First-principles data

Ni2W [#63] by MS2 (remark: doubtful: it includes the strain energy of another functional's geometry) → heat of formation -0.04 eV per atom
CuLi2RbS2 [#139] by optB88-vdW → frequency of the lowest Γ-point optical mode (negative values denote imaginary frequencies) -33.65 cm⁻¹
In5PAs3Sb [R3m] by DFT (PBEsol) → atomic volume 28.9 Å³ per atom
ordered ZnS0.25Se0.75 [#160] by r2SCAN0+SOC → calculated smallest direct gap 3.349 eV
AlGa2IrSc3Ge2 [#38] by PET-OMAD-S (machine-learned potential) (remark: without LO-TO splitting) → maximum zone-center phonon frequency (no LO-TO splitting) 340 cm⁻¹
WVN2 [#25] by DFT (r2SCAN) → atomic volume 9.4 Å³ per atom
GaNbO4 (gallium niobate) [#109] by hybrid DFT (HSE06) → calculated smallest direct gap 3.447 eV
ScBr3 (scandium bromide) [#148] by r2SCAN+D3(BJ) → atomic volume 30.2 Å³ per atom
PtKO6I [#149], -0.75% biaxial strain in the (11-20) plane by DFT (r2SCAN) → cell parameter a 5.161 Å, lattice parameter c 5.973 Å, density 5.474 g/cm3, average distance from each atom to its closest neighbor 2.009 Å, minimum first-shell distance around I 1.909 Å, d_max from I to its first coordination shell 1.911 Å
KHSe [R3m] by DFT (PBEsol) → bulk elastic modulus 17 GPa
TlNaSSe [#24] by evGW@r2SCAN → calculated band-gap energy 2.31 eV
SnTa2 [#139] by hybrid DFT (HSE06) (remark: without LO-TO splitting) → maximum zone-center phonon frequency (no LO-TO splitting) 200 cm⁻¹
Fe2TaZr [#123], on the lattice of ZrTaRu2 by DFT (PBEsol) (remark: without LO-TO splitting) → maximum zone-center phonon frequency (no LO-TO splitting) 193 cm⁻¹
HfMoP [P-62m], on the lattice of HfTiP by DFT (PBEsol) → near-Fermi-level density of states (DOS, window half-width ≈ 0.2 eV) 0.436 states/eV per atom
MgBa2SeO6 [#225] by PET-OMAD-S (machine-learned potential) → frequency of the lowest Γ-point optical mode (negative values denote imaginary frequencies) 130.9 cm⁻¹, κl,avg (300 K) 7.936 W/(m K), mean κ_lat of the monoisotopic crystal at T = 300 K 8.030 W/(m K)
Cd4Zn4S7Se [P3m1], on the lattice of Mg4Zn4S7Se by DFT (r2SCAN) → frequency of the lowest Γ-point optical mode (negative values denote imaginary frequencies) 12.52 cm⁻¹, orientationally averaged electronic relative permittivity εr,∞ 5.618, zero-frequency electronic refractive index (directional average) 2.370
zinc-blende MgSe [F-43m], -1.5% biaxial strain in the (110) plane by MS1 → strain energy Es 3.206 meV atom⁻¹, mean in-plane stress σ∥ (positive = tensile) -1.258 GPa
AuRaSeF [#129], -1.5% biaxial strain in the (110) plane, other dimensions held by DFT (r2SCAN) (remark: without LO-TO splitting) → maximum zone-center phonon frequency (no LO-TO splitting) 257 cm⁻¹
wurtzite boron phosphide, +2.25% biaxial strain in the (11-20) plane, other dimensions held by DFT (r2SCAN) → strain energy Es 16.60 meV atom⁻¹, mean in-plane stress σ∥ (positive = tensile) 9.654 GPa
Zn2Ir2La [#139] by r2SCAN+SOC → near-Fermi-level density of states (DOS, window half-width ≈ 0.2 eV) 0.453 states/eV per atom
AlVO3 [#148] by DFT (PBEsol) → magnetic moment 0.40 Bohr magnetons per atom
SnCuTi2 [#123] by hybrid DFT (HSE06) (remark: without LO-TO splitting) → maximum zone-center phonon frequency (no LO-TO splitting) 300 cm⁻¹
BN [F-43m], +1.2% uniaxial strain along [001] by HISS → frequency of the lowest Γ-point optical mode (negative values denote imaginary frequencies) 1097 cm⁻¹
CdHg3STe3 [Amm2] by HISS → atomic volume 32.1 Å³ per atom